Simulation summary

[r2SCAN+rVV10] hydroxylated bixbyite In2O3(111), with 3.4 bridging OH per nm², Hf atom (in Cl3Hf; bonded to 3 Cl, and to 3 O of the surface) of reacted HfCl4 (split into Cl3Hf (on In and O) and Cl (on In)), coverage 0.56 per nm² (remark: other products may be lower): shortest bond length Hf-Cl = 2.40 Å, longest bond length Hf-Cl = 2.48 Å, shortest bond length Hf-O (to the surface) = 2.06 Å, longest bond length Hf-O (to the surface) = 2.21 Å, height above the adsorbate-free surface's top heavy atom = 0.6 Å
[optB88-vdW//rev-vdW-DF2] reaction Rh(acac)(cod)* → Rh(acac)* + cod* on Rh(111) precovered with 0.6 acac per nm², 1.57 nm² cell, acac: acetylacetonate, cod: 1,5-cyclooctadiene (remark: the same calculation in rev-vdW-DF2 missed its lab check on clean surfaces' barriers; the clean surface's value is doubtful; DFT didn't follow the whole path): energy of the transition state less that on the clean surface, both relative to the gas = 0.07 eV
[transition-state theory with Eckart tunneling on PBE0-D3(BJ)//ωB97X-D3(BJ)] the gas-phase addition W((CH3)3CN)2(N(CH3)2)2 + N2H4 → W((CH3)3CNH)((CH3)3CN)(N(CH3)2)2(NH2NH) (remark: not checked against measurements; may be far slower at low pressure): log10 of the rate constant in cm³ molecule⁻¹ s⁻¹ (100 °C, high-pressure limit) = -26.2, log10 of the rate constant in cm³ molecule⁻¹ s⁻¹ (200 °C, high-pressure limit) = -24.1, log10 of the rate constant in cm³ molecule⁻¹ s⁻¹ (300 °C, high-pressure limit) = -22.7, log10 of the rate constant in cm³ molecule⁻¹ s⁻¹ (400 °C, high-pressure limit) = -21.5
[PBE0-D3(BJ) on r2SCAN+rVV10 geometries] amorphous La2Si2O7, reaction La-O + CH3OH → La-OCH3 + H-O of one molecule with one La-O bond, at the bond with the lowest transition state found (remark: barely checked against measurements; a learned potential made the glass; probably about 0.2 eV too low, to judge by coupled cluster on molecules; the search is unsure in glasses with a metal; the molecule may have easier ways to react): activation barrier (from the molecule's lowest state beside the bond) = 0.46 eV
[optB88-vdW//rev-vdW-DF2] reaction HCl* → Cl* + H* on Si-terminated IrSi(011) (axes b < a < c) precovered with 8.9 Cl per nm², cell cross-section 1.57 nm^2 (remark: not checked against measurements): reaction energy (each species adsorbed separately) = -0.62 eV
[PBEsol on r2SCAN geometries] β-Si3N4(0001) surface with 6.0 OH/nm² and 6.0 NH/nm², one impact of a neutral 50 eV Ar atom, θ = 0°, aim point 0.1 Å from the topmost Si atom, impact parameters 0.96 Å to O at 1.2 Å above the top and 1.84 Å to H at 1.1 Å above the top, T = 0 K (remark: not checked against measurements; one trajectory, not a mean): lasting energy change (of the relaxed slab and whatever left it, at rest, over the untouched slab and the free projectile) = 4.04 eV
[PBEsol ΔSCF on r2SCAN+rVV10 geometries] hydroxylated rutile SnO2(110), with 4.7 terminal OH and 4.7 bridging OH per nm², Si atom (in Cl5Si2; bonded to 2 Cl and Si, and to O of the surface) of the adsorbed product of the step O-H* + Si2Cl6 → O-Si(SiCl3)Cl2* + HCl (SiCl3 = trichlorosilyl), coverage 0.78 per nm² (remark: not checked against measurements; the product may have lower forms): core-level Si 2p3/2 binding-energy shift (relative to Si bonded to 3 Cl and Si in gaseous Si2Cl6) = -1.83 eV
[PBEsol on r2SCAN geometries] NiSi2 (nickel silicide) (space group Fm-3m), antimony substitutional on silicon (SbSi) (remark: not checked against measurements): solution energy (against bulk Sb and bulk Si) = 1.94 eV